Computed values

r²SCAN on HSE06 geometries predicts that a native O interstitial (O_i) in monoclinic Ga2O3 (charge +1, spin 1/2, about C1 symmetry, nucleus: O with 3 Ga at 1.84 to 1.94 Å, 2.54 Å from the atom with the most spin) has a ¹⁷O quadrupole coupling constant of 5.29 MHz and an integrated spin magnetization in the atom's Voronoi volume of 0.044 electrons. r²SCAN on HSE06 geometries predicts that a defect pair of a C-for-O substitution and a Sn-for-Si substitution (C_O–Sn_Si) in α-quartz SiO2 (charge +1, spin 1/2, about C1 symmetry, nucleus: O with 1 C at 1.42 Å, 1 Si at 1.70 Å and 1 Sn at 2.30 Å, part of the defect, 1.42 Å from the atom with the most spin) (remark: this charge is never the stable one) has a ¹⁷O quadrupole coupling constant of -8.58 MHz and an integrated spin magnetization in the atom's Voronoi volume of 0.054 electrons. r²SCAN on HSE06 geometries predicts that an Ag-for-Zn substitution (Ag_Zn) in wurtzite ZnO (charge 0, spin 1/2, about C3v symmetry, nucleus: O with 4 Zn at 1.97 Å, 4.96 Å from the atom with the most spin, mean of 3 alike) has a ¹⁷O quadrupole coupling constant of -0.19 MHz and an integrated spin magnetization in the atom's Voronoi volume of 0.014 electrons. DD-PBE0 on HSE06 geometries gives N on O's site next to interstitial H in HfSiO4 in I41/amd (charge -1, spin 1/2, about C1 symmetry, nucleus: O with 1 Si at 1.60 Å and 2 Hf at 2.18 to 2.22 Å, 2.18 Å from the atom with the most spin) (remark: this charge is never the stable one; the sign means little, as η is near 1) a ¹⁷O quadrupole coupling constant of 2.94 MHz. r²SCAN on HSE06 geometries predicts that a defect pair of a W-for-In substitution and the Ga vacancy (W_In–V_Ga) in InGaZnO4 in No. 10 (Ga and Zn ordered in rows, charge +2, spin 1, on the In site with 6 O at a mean 2.19 Å, about C1 symmetry, nucleus: O with 2 Ga at 1.89 to 2.17 Å and 2 Zn at 1.98 to 1.99 Å, 4.27 Å from the atom with the most spin) (remark: the sign means little, as η is near 1) has a ¹⁷O quadrupole coupling constant of 2.93 MHz. r²SCAN on HSE06 geometries gives a defect pair of a Zn-for-In substitution and H at an interstitial site (Zn_In–H_i) in bixbyite In2O3 (charge +1, spin 1/2, on the In site with 6 O at a mean 2.19 Å, about C1 symmetry, nucleus: O with 3 In at 2.16 to 2.27 Å, with the most spin) a ¹⁷O quadrupole coupling constant of -10.3 MHz and an integrated spin magnetization in the atom's Voronoi volume of 0.686 electrons. r²SCAN on HSE06 geometries predicts that Co on Hf's site in monoclinic HfO2 in P21/c (charge -2, spin 3/2, about C1 symmetry, nucleus: O with 3 Hf at 2.10 to 2.19 Å and 1 Co at 2.22 Å, 2.22 Å from the atom with the most spin) has a ¹⁷O quadrupole coupling constant of -0.68 MHz and an integrated spin magnetization in the atom's Voronoi volume of 0.031 electrons. r²SCAN on HSE06 geometries gives a La-for-Zr substitution (La_Zr) in monoclinic ZrO2 (charge +2, spin 3/2, about C1 symmetry, nucleus: O with 1 O at 2.10 Å and 4 Zr at 2.22 to 2.45 Å, 7.07 Å from the atom with the most spin) (remark: a lower, rearranged state exists) a ¹⁷O quadrupole coupling constant of -6.69 MHz and an integrated spin magnetization in the atom's Voronoi volume of 0.430 electrons. HSE06 predicts that Cu at an interstitial site (Cu_i) in alpha-Al2O3 in No. 167 (charge 0, spin 1/2, about C1 symmetry, nucleus: O with 3 Al at 1.80 to 1.89 Å and 1 Cu at 2.03 Å, 2.45 Å from the atom with the most spin) (remark: this charge is never the stable one; the sign means little, as η is near 1) has a ¹⁷O quadrupole coupling constant of -2.27 MHz and an asymmetry parameter η of 0.94. HSE06 gives a Cu-for-Hf substitution (Cu_Hf) in ordered Hf0.5Zr0.5O2 in No. 7 (polar orthorhombic phase, Hf and Zr in alternate (001) planes, charge -2, spin 1/2, about C1 symmetry, nucleus: O with 1 Cu at 1.99 Å, 1 Hf at 2.08 Å and 1 Zr at 2.09 Å, 1.99 Å from the atom with the most spin, mean of 2 alike) (remark: the sign means little, as η is near 1) a ¹⁷O quadrupole coupling constant of -2.51 MHz and an asymmetry parameter η of 0.94. r²SCAN on HSE06 geometries predicts that N on O's site next to a vacancy of La in hexagonal La2O3 in P-3m1 (charge +1, spin 1/2, on the O site with 4 La at a mean 2.39 Å, about C1 symmetry, nucleus: O with 1 N at 1.37 Å and 3 La at 2.55 to 2.58 Å, 1.37 Å from the atom with the most spin) has a ¹⁷O quadrupole coupling constant of -11.1 MHz and an integrated spin magnetization in the atom's Voronoi volume of 0.138 electrons. r²SCAN on HSE06 geometries gives a Cu-for-Ti substitution (Cu_Ti) in anatase (TiO2) (charge +1, spin 2, about Cs symmetry, nucleus: O with 3 Ti at 1.90 to 2.04 Å, 3.87 Å from the atom with the most spin, mean of 2 alike) (remark: a lower, rearranged state exists) a ¹⁷O quadrupole coupling constant of 1.24 MHz and an integrated spin magnetization in the atom's Voronoi volume of 0.066 electrons.